First-principles data

[r²SCAN+rVV10 shifted to the HSE06 gap] SrIn₂Se₄ [Fddd]: computed onset above band gap = 0.05 eV, onset of direct absorption at 10 per μm = 3.22 eV, direct absorption at 589 nm = 0.00 per μm, efficiency of an ideal solar cell 0.5 μm thick by direct absorption = 10.5 %
[DFT-r2SCAN] Li₃CuH₄ [Pmn2₁]: nearest neighbours (Cu–H) = 1.62 Å, nearest neighbours (Li–H) = 1.80 Å
[DFT-r2SCAN] potassium hexafluoropalladate(IV) [P3̄m1]: electron density of states mass = 14 m_e, effective density of conduction states at 300 K = 1.3e+21 per cm³, distance to the next conduction band = 0.10 eV, hole mass = 6.8 m_e, hole density of states mass = 14 m_e, effective density of valence states at 300 K = 1.3e+21 per cm³
[r²SCAN + SOC] CaGaNbO₅ [C2/c]: r2SCAN gap with the coupling = 3.50 eV
[DFT-r2SCAN] Cu₅Zn [C2/m]: formation energy = -0.05 eV per atom
[r²SCAN+rVV10] BTe [R-3m]: bulk over shear modulus = 1.22, longitudinal sound speed = 3.94 km/s, transverse sound speed = 2.46 km/s, mean sound speed = 2.71 km/s, Debye temperature = 294 K, minimum lattice thermal conductivity = 0.65 W/(m K)
[r²SCAN+rVV10] LiTlTmCl₅ [C2/c] (remark: 4f levels left out): computed least direct gap = 4.67 eV, computed band gap with spin-orbit coupling = 4.39 eV, computed least direct gap with spin-orbit coupling = 4.43 eV
[DFT-r2SCAN] IrPd₂Pt₃ [C2/m]: net magnetic moment = 0.00 μB per atom
[DFT-HSE06] Na4Zr3S8 [R-3m]: computed band gap = 2.06 eV
[DFT-HSE06] iron ditelluride [C2/m]: computed band gap = 0.00 eV [expt.: FeTe2 (Pnnm): band gap 0.92 eV (thermal gap)]
[r²SCAN+rVV10] Sb₂TeSe₂ [Pnma]: band centre from the valence band top (filled shells, Te 5p) = -2.31 eV, electrons per atom (filled shells, Se 4p) = 4.5, band centre from the valence band top (filled shells, Se 4p) = -3.01 eV
[DFT-r2SCAN] Sc4HfN4 [R-3m]: states at the Fermi level per eV per atom of its element (Sc 3d) = 0.65, states at the Fermi level per eV per atom of its element (Hf 5d) = 0.26, states at the Fermi level per eV per atom of its element (N 2p) = 0.060
[r²SCAN+rVV10] Ba₂Zn₂P₃ [C2/m]: mean Bader charge (Ba) = 1.31 e, mean Bader charge (Zn) = 0.55 e, mean Bader charge (P) = -1.25 e
[DFT-r2SCAN] Ti₂AuN [Cmcm]: reflectance (450 nm) = 51 %, reflectance (550 nm) = 54 %, reflectance (633 nm) = 53 %, reflectance (650 nm) = 54 %
[DFT-r2SCAN] Sc₂Ag [Pnma]: bulk modulus = 75 GPa
[r²SCAN+rVV10] BaLaCuTe₂S [Cmcm]: quadrupole coupling size (La) = 26.9 MHz, highest NQR line (La) = 5.77 MHz, field gradient Vzz (Cu) = 0.88 ×10²¹ V/m², field gradient's asymmetry (Cu) = 0.79, quadrupole coupling size (Cu) = 4.69 MHz, highest NQR line (Cu) = 2.58 MHz